harmonic transition-state theory on r2SCAN+rVV10//rev-vdW-DF2 run on SiI3OH(ads) → SiI3(ads) + OH(ads) on Mo5Si3(110) with Si termination (remark: the same calculation in rev-vdW-DF2 missed its lab check on barriers; the path may rise further; only an estimate, as no saddle converged) finished: log10 of the site-normalized backward rate constant in s⁻¹ at unit coverages, 300 °C = 2.5, log10 of the reaction probability per gas-surface collision at 300 °C = -0.1
HSE06-D3(BJ)//r2SCAN+rVV10 with a CCSD(T) cluster correction run on α-cristobalite SiO2(101) with 4.9 single silanols per nm², reaction O-AlBr2* + H2O → O-AlBr(OH)* + HBr (co-reactant's ligand exchange; following O-H* + AlBr3 → O-AlBr2* + HBr; the grafted Al is bonded to one O and one OH of the surface), 1.63 nm² cell (remark: not checked against measurements; includes a rearrangement of the surface) finished: binding energy of the reactant to the surface (negative if bound) = -1.02 eV
ωB97M-V/SMD//B3LYP-D4 run on the third transition state in the aqueous cleavage of the Si-P bond of SiH2(OH)-PH2 (a cluster model of phosphorus-doped silicon) by NH2O⁻, 3 further explicit waters, etchant at 1 mol/L, associative path; at this point: H transfer finished: intrinsic atomic orbital (IAO) charge on the Si center = 1.35 e, IAO charge on the leaving P = -0.49 e
rev-vdW-DF2 run on reaction Al(CH3)2ClF* + ZrF3* → Zr(CH3)F3* + Al(CH3)ClF* on Al-terminated D023-ZrAl3(110) (remark: the saddle is only one stage's, and another may be higher; the barrier may be too low, as DFT didn't follow the whole path; DFT didn't follow the whole path) finished: Al–C distance in the transition state, breaking bond = 2.68 Å, length of the forming C-Zr bond in the transition state = 2.28 Å, absolute value of the transition-state imaginary frequency, frozen slab = 123 cm⁻¹, total net Bader charge of the adsorbed species in the TS geometry = -1.16 e, ZPE correction to E_a,fwd = -0.02 eV
r2SCAN run on monoclinic (P21/c) Hf0.5Zr0.5O2 with Sr on 6.25% of the cation sites and Nb on 12.5% of the cation sites, stress-free, one quasi-random Hf13Zr13Nb4Sr2O64 cell (remark: not checked against measurements) finished: relative energy with respect to the ferroelectric Pca2_1 phase = -62.9 meV per formula unit
r2SCAN run on amorphous gallium-zinc oxide (2:1 Ga:Zn), O atom (bonded to 2 Ga and 1 Zn; 3.62 Å from the defect) at interstitial H (charge +1; as a hydroxyl; nearest metals Ga at 2.3 Å, Zn at 2.5 Å, Zn at 2.5 Å, Ga at 2.9 Å and Ga at 3.1 Å) (remark: such values missed their lab check; a learned potential made the glass) finished: electric quadrupole coupling constant C_Q of the O-17 nucleus = 4.62 MHz, asymmetry η_Q of the quadrupole coupling tensor = 0.38
ωB97M-V/C-PCM//B3LYP-D4 run on water attack on the Si-O linkage in the SiF3-OSi(OH)3 cluster (a model of SiO2), assisted by acetic acid, in aqueous solution, with 3 extra explicit water molecules and 1 M etchant, via an associative route (remark: this method missed its lab check; the change with temperature is unreliable; a lower path may exist) finished: log10 of the Eyring rate constant per bond (s⁻¹) at 80 °C and 1 M etchant = 4.5
B3LYP-D4/C-PCM run on the aqueous oxidation of the Ge-Ge bond of GeH(GeH3)2-GeH3 (a cluster model of germanium) by H2SO5, 3 further explicit waters, etchant at 1 mol/L, its parts already together, one-step oxidation (remark: this method missed its lab check; B3LYP-D4 and ωB97M-V disagree, so the saddle may be misplaced; ωB97M-V's barriers for Ge and SiGe are far above those from measured etch rates) finished: Gibbs free energy rise ΔG (25 °C, between the two barrier-defining points of ωB97M-V) = 109.0 kJ mol⁻¹